First-principles data

| crystal | case | method | remark | result |
|---|---|---|---|---|
| SiOCH model surface of methylated a-SiO2 (2.8 Si-CH3/nm², 1.4 OH/nm²) | reaction [C9H17N2]* + Ru(tmm)(CO)3 → [C9H17N2]Ru(tmm)(CO)2* + CO (Ru(tmm)(CO)3 = tricarbonyl(trimethylenemethane)ruthenium) at a full inhibitor layer of 1,3-diisopropylimidazol-2-ylidene (bound by IiPr + H* → C9H17N2*; 0.7 per nm²), 1.45 nm² cell, gas at 10 Pa | transition-state theory on r2SCAN+rVV10 | not checked against measurements; a higher saddle may lie on the way; an upper limit; from a constrained structure, not a true saddle; one patch of a glass that a learned potential made; the slab may have a lower form; with estimated vibrations | activation energy for reaction out of the adsorbed state from the Arrhenius equation at 250 °C 2.51 eV; log10 of the forward prefactor in s⁻¹ at 250 °C, with the adsorbed state as the initial state 13.1; log k (base 10, k in s⁻¹) for the surface reaction from the adsorbed state at 250 °C -11.1; log10 of the reactive uptake coefficient at 250 °C -24.4 |
| Ru(0001)-(2×2)-O (0.25 ML, hcp sites) | reaction Ru(EtCp)2 → C14H17Ru* + H* (by C-H scission, on the surface's metal atoms; Ru(EtCp)2 = bis(ethylcyclopentadienyl)ruthenium) at a full inhibitor layer of aniline (bound by aniline → C6H6N* + ½ H2; 4.0 per nm²), less one molecule per cell,, 1.76 nm² cell, gas at 10 Pa | transition-state theory on rev-vdW-DF2//r2SCAN+rVV10 | not checked against measurements; with estimated vibrations | activation energy for reaction out of the adsorbed state from the Arrhenius equation at 250 °C 0.97 eV; log k (base 10, k in s⁻¹) for the surface reaction from the adsorbed state at 250 °C 4.7; base-10 logarithm of the reverse rate coefficient in s⁻¹ at 250 °C 11.4; log10 of the reactive uptake coefficient at 250 °C -8.4 |
| bare W(110) | reaction [C6H5O]* + HfCl4 → Cl* + [C6H5O]HfCl3* at a full inhibitor layer of phenol (bound by phenol → C6H5O* + ½ H2; 2.7 per nm²), 1.48 nm² cell, gas at 10 Pa | transition-state theory on optB88-vdW//r2SCAN+rVV10 | not checked against measurements; from a constrained structure, not a true saddle; the top may be a constrained point on the way into the layer; with estimated vibrations | activation energy for reaction out of the adsorbed state from the Arrhenius equation at 250 °C 0.30 eV; log k (base 10, k in s⁻¹) for the surface reaction from the adsorbed state at 250 °C 10.5; base-10 logarithm of the reverse rate coefficient in s⁻¹ at 250 °C 5.5; lg(rf / s⁻¹) per site, reverse reaction excluded, T = 250 °C 4.0 |
| clean Cu(110) surface | reaction Ru(tmm)(CO)3 → C7H5O3Ru* + H* (by C-H scission; Ru(tmm)(CO)3 = tricarbonyl(trimethylenemethane)ruthenium), 1.08 nm² cell, gas at 10 Pa | transition-state theory on optB88-vdW//r2SCAN+rVV10 | r2SCAN+rVV10 missed its lab check on sticking probabilities; a higher saddle may lie on the way; the adsorbed molecule has a nearly broken bond; with estimated vibrations | activation energy for reaction out of the adsorbed state from the Arrhenius equation at 250 °C 1.09 eV; log k (base 10, k in s⁻¹) for the surface reaction from the adsorbed state at 250 °C 3.2 |
| amorphous HfO2 with 6.7 OH per nm² | reaction O-H* + ZnEt2 → O-ZnEt* + C2H6 (ZnEt2 = diethylzinc) at a full inhibitor layer of butanethiol (bound by BuSH + OH* → C4H9S* + H2O; 3.3 per nm²), 1.19 nm² cell, gas at 10 Pa | transition-state theory on optB88-vdW//r2SCAN+rVV10 | not checked against measurements; one patch of a glass that a learned potential made; with estimated vibrations | activation energy for reaction out of the adsorbed state from the Arrhenius equation at 250 °C 0.46 eV; log k (base 10, k in s⁻¹) for the surface reaction from the adsorbed state at 250 °C 8.7; base-10 logarithm of the reverse rate coefficient in s⁻¹ at 250 °C -0.6; log10 of the reactive uptake coefficient at 250 °C -3.0 |
| bare TiN(100) slab | reaction Ru(EtCp)2 → C14H17Ru* + H* (by C-H scission, on the surface's metal atoms; Ru(EtCp)2 = bis(ethylcyclopentadienyl)ruthenium) at a full inhibitor layer of butanoic acid (bound by nPrCOOH → C4H7O2* + ½ H2; 5.6 per nm²), 1.78 nm² cell, gas at 10 Pa | transition-state theory on rev-vdW-DF2//r2SCAN+rVV10 | not checked against measurements; from a constrained structure, not a true saddle; with estimated vibrations | activation energy for reaction out of the adsorbed state from the Arrhenius equation at 250 °C 4.71 eV; log k (base 10, k in s⁻¹) for the surface reaction from the adsorbed state at 250 °C -31.9; log10 of the reactive uptake coefficient at 250 °C -46.2 |
| (0001) surface of β-Si3N4 bearing 6.0 Si-H bonds and 6.0 NH groups per square nanometer | reaction Si-H* + MoF6 → Si-F* + MoHF5, 1.50 nm² cell, gas at 10 Pa | transition-state theory on HSE06-D3(BJ)//r2SCAN+rVV10 | r2SCAN+rVV10 missed its lab check on sticking probabilities; includes a rearrangement of the surface; the adsorbed molecule has a nearly broken bond | activation energy for reaction out of the adsorbed state from the Arrhenius equation at 250 °C 2.94 eV; log k (base 10, k in s⁻¹) for the surface reaction from the adsorbed state at 250 °C -16.9 |